DFT results

transition-state theory on optB88-vdW//r2SCAN+rVV10 run on pristine Ru(0001), reaction [C6H9]* + RuO4 → [C6H9]O2RuO2* at a full inhibitor layer of 1-hexyne (bound by BuCCH → C6H9* + ½ H2; 6.3 per nm²), less one molecule per cell,, 1.57 nm² slab cell, gas phase at 10 Pa (remark: not checked against measurements; from a constrained structure, not a true saddle; the rate leaves out the wait in a deeper state, so may be far too fast; the top may be a constrained point on the way into the layer; with estimated vibrations) finished: common logarithm of the rate coefficient for the reverse process (per second) at 250 °C = -1.8, lg of the reactive collision probability at the surface at 250 °C = 0.0
transition-state theory on optB88-vdW//r2SCAN+rVV10 run on pristine W(110), reaction HfCp(NMe2)3 → C11H22HfN3* + H* (by C-H scission; HfCp(NMe2)3 = (cyclopentadienyl)tris(dimethylamido)hafnium) at a full inhibitor layer of aniline (bound by aniline → C6H6N* + ½ H2; 2.7 per nm²), 1.48 nm² slab cell, gas phase at 10 Pa (remark: not checked against measurements; a product has no bond to the surface, and might desorb; with estimated vibrations) finished: common logarithm of the rate coefficient for the reverse process (per second) at 250 °C = 8.7
transition-state theory on r2SCAN+rVV10 run on amorphous HfO2 with 6.7 OH per nm², reaction O-H* + MoCl5 → O-MoCl4* + HCl at a full inhibitor layer of acetylacetone (enol) (bound by Hacac + OH* → C5H7O2* + H2O; 3.3 per nm²), 1.19 nm² cell, gas at 10 Pa (remark: not checked against measurements; a product has no bond to the surface, and might desorb; a surface atom is drawn up, over an unknown barrier; from a constrained structure, not a true saddle; one patch of a glass that a learned potential made; with estimated vibrations) finished: common logarithm of the rate coefficient for the reverse process (per second) at 400 °C = 4.7
transition-state theory on rev-vdW-DF2//r2SCAN+rVV10 run on clean (100) surface of TiN, reaction MoO2Cl2 → MoO2Cl* + Cl* at a full inhibitor layer of 2,2,6,6-tetramethyl-3,5-heptanedione (enol) (bound by Hthd → C11H19O2* + ½ H2; 1.7 per nm²), 1.78 nm² slab cell, gas phase at 10 Pa (remark: not checked against measurements; from a constrained structure, not a true saddle; its electronic state is in doubt; the rate leaves out the wait in a deeper state, so may be far too fast; the top may be a constrained point on the way into the layer; with estimated vibrations) finished: common logarithm of the rate coefficient for the reverse process (per second) at 400 °C = -6.1, lg of the reactive collision probability at the surface at 400 °C = -0.2